PrOI (praseodymium oxyiodide) [P4/nmm] was studied in DFT-HSE06, where its electronic permittivity equals 4.38, its refractive index equals 2.09, its birefringence equals 0.143, its reflectance below the gap equals 0.125 and its electronic polarisability equals 9.81 Å³ per formula unit.
Rb₃AlO₃ [C2/m] was studied in DFT-HSE06, where its electronic permittivity equals 2.68, its refractive index equals 1.64, its birefringence equals 0.019, its reflectance below the gap equals 0.058 and its electronic polarisability equals 11.7 Å³ per formula unit.
Ba₂CaWO₆ (barium calcium tungstate) [C2/m] was studied in DFT-HSE06, where its electronic permittivity equals 3.97, its refractive index equals 1.99, its birefringence equals 0.006, its reflectance below the gap equals 0.110 and its electronic polarisability equals 17.6 Å³ per formula unit.
Within r2SCAN and r2SCAN+rVV10, Ba2YTaS6 [Fm-3m] (remark: has imaginary modes) is found to have an electronic permittivity of 8.14, a refractive index of 2.85, a birefringence of 0.000, a reflectance below the gap of 0.231, an electronic polarisability of 42.9 Å³ per formula unit and a highest polar longitudinal frequency of 426 cm-1.
Within DFT-HSE06, YWN₃ [R3c] is found to have an electronic permittivity of 9.73, a refractive index of 3.12, a birefringence of 0.423, a reflectance below the gap of 0.265 and an electronic polarisability of 10.9 Å³ per formula unit.
NiCr₂GeO₆ [R3] was studied in DFT-HSE06, where its electronic permittivity equals 4.72, its refractive index equals 2.17, its birefringence equals 0.012, its reflectance below the gap equals 0.137 and its electronic polarisability equals 12.8 Å³ per formula unit.
AgVP₂Se₆ [P1] was studied in r2SCAN+rVV10 and HSE06, where its electronic permittivity equals 7.75, its ionic permittivity equals 2.47, its refractive index equals 2.78, its birefringence equals 0.733, its reflectance below the gap equals 0.222 and its electronic polarisability equals 38.8 Å³ per formula unit.
Within DFT-r2SCAN, ZnB₂S₄O₁₆ [P2₁/c] is found to have an electronic permittivity of 2.49, an ionic permittivity of 2.97, a refractive index of 1.58, a birefringence of 0.036, a reflectance below the gap of 0.050 and an electronic polarisability of 21.4 Å³ per formula unit.
Tl₂BaMo₂O₈ [R3̄m] was studied in DFT-HSE06, where its electronic permittivity equals 3.71, its refractive index equals 1.93, its birefringence equals 0.007, its reflectance below the gap equals 0.100 and its electronic polarisability equals 26.5 Å³ per formula unit.
BiAlS3 [P21/c] was studied in DFT-HSE06, where its electronic permittivity equals 7.18, its refractive index equals 2.68, its birefringence equals 0.267, its reflectance below the gap equals 0.208 and its electronic polarisability equals 19.0 Å³ per formula unit.
Sr₂Al₂SiO₇ [P2₁] was studied in DFT-r2SCAN, where its electronic permittivity equals 2.79, its ionic permittivity equals 4.78, its refractive index equals 1.67, its birefringence equals 0.002, its reflectance below the gap equals 0.063 and its electronic polarisability equals 14.5 Å³ per formula unit.
ZrI₄ (zirconium tetraiodide) [C2/c] was studied in DFT-HSE06, where its electronic permittivity equals 4.79, its refractive index equals 2.19, its birefringence equals 0.122, its reflectance below the gap equals 0.139 and its electronic polarisability equals 27.1 Å³ per formula unit.
Within DFT-HSE06, K₂Pt [Fm3̄m] is found to have an electronic permittivity of 4.49, a refractive index of 2.12, a birefringence of 0.000, a reflectance below the gap of 0.129 and an electronic polarisability of 13.8 Å³ per formula unit.
Within DFT-HSE06, Ti₂GeO₆ [P4₂/mnm] is found to have an electronic permittivity of 5.28, a refractive index of 2.30, a birefringence of 0.168, a reflectance below the gap of 0.155 and an electronic polarisability of 12.7 Å³ per formula unit.
Li5TaO5 [C2/m] was studied in DFT-HSE06, where its electronic permittivity equals 3.24, its refractive index equals 1.80, its birefringence equals 0.062, its reflectance below the gap equals 0.082 and its electronic polarisability equals 10.9 Å³ per formula unit.
AgMn(SeO₄)₂ [P1̄] was studied in DFT-HSE06, where its electronic permittivity equals 3.56, its refractive index equals 1.89, its birefringence equals 0.147, its reflectance below the gap equals 0.094 and its electronic polarisability equals 16.9 Å³ per formula unit.